DFT results

(11-20)-oriented YScAu2Ga2 surface (P-3m1), 6.6 Å slab by r2SCAN meta-GGA -> γ_surf 1.56 J/m²